orthorhombic Zr6Cr3Ir2Pt (Cmmm)
functional: BLYP
remark: doubtful: it includes the strain energy of another functional's geometry
alloy formation enthalpy from the P4/mmm parent compounds Zr2CrPt and Zr2CrIr: -0.894 meV/atom